compound & symmetry & case & theory & formation energy [eV per atom] & measured \\
\hline
O4 W1 Zn2 & R3m & NSP calculation & r²SCAN & -1.76 & - \\
Ba1 Bi1 Si1 & P6$_3$/mmc & - & r²SCAN & -0.42 & - \\
Sc2Be2C2S & P63/mmc & - & r²SCAN & -0.98 & - \\
Ga2 Ge1 O5 & P$\bar{1}$ & - & r²SCAN & -1.97 & - \\
Al3 H4 Ni1 O8 & P$\bar{1}$ & - & r2SCAN+U & -2.17 & - \\
Mn1 Pd1 Pt2 & P4/mmm & - & r²SCAN & -0.47 & - \\
Lu1 Mg1 O6 Sn1 Y1 & R3 & - & r²SCAN & -3.06 & - \\
Ga2 Se5 Ta1 & C2 & - & r2SCAN+rVV10 & -0.73 & - \\
Ca2AgTaO6 & P21/m & - & r²SCAN & -2.50 & - \\
F8 Ge1 Ti1 & R$\bar{3}$ & - & r²SCAN & -3.05 & - \\
Ti6MnGe & P-4m2 & - & r²SCAN & -0.23 & - \\
Co2NbSn & I4/mmm & - & PBEsol & -0.15 & - \\
MnFeSi2 & P21 & - & r²SCAN & -0.29 & - \\
Cl6 Cs2 Ni1 Tl1 & P4/mmm & - & r2SCAN+rVV10 & -1.61 & - \\
CuWO3 & Cmmm & - & r²SCAN & -1.75 & - \\
MoMnFe & P4122 & - & r²SCAN & 0.16 & - \\
Ge1 S2 & Pca2$_1$ & - & r2SCAN+rVV10 & -0.07 & Ge1 S2 (phase not stated): formation enthalpy = -125.4 kJ/mol (298 K) \\
Cr2SiO4 & Fddd & - & r2SCAN+U+rVV10 & -2.37 & - \\
ZnB4Sb3 & P1 & - & r2SCAN+rVV10 & 0.10 & - \\
Ba3Mo2As4 & Pm & - & r²SCAN & -0.92 & - \\
Al1 Li1 O2 & I$\bar{4}$2d & - & r2SCAN+rVV10 & -2.97 & Al1 Li1 O2 (γ, P41212): formation enthalpy = -1188.7 kJ/mol (298.15 K, solution calorimetry) \\
Bi2 S6 Sn1 Zr1 & P2$_1$/m & - & r2SCAN+rVV10 & -0.84 & - \\
Fe6 Ga6 Sc1 & Immm & - & r²SCAN & -0.28 & - \\
C2 Hf5 & Cm & - & r²SCAN & -0.65 & - \\
NaPdZn & P4/nmm & - & r²SCAN & -0.39 & - \\
Fe1 Mn2 O6 Ru1 & R3 & - & r2SCAN+U & -1.72 & - \\
Mn3Zn2Ga & P-3m1 & - & r²SCAN & -0.14 & - \\
Ca2 Mn3 O8 & C2/m & - & r2SCAN+U & -2.43 & - \\
AgBi2TaS6 & P21 & - & r2SCAN+rVV10 & -0.60 & - \\
Fe4 S2 Se3 Sn1 & Cmcm & - & r2SCAN+rVV10 & -0.43 & - \\
F2 N1 Ru1 & P2$_1$/c & - & r2SCAN+rVV10 & -1.32 & - \\
S4 W1 & P1 & - & r2SCAN+rVV10 & -0.52 & - \\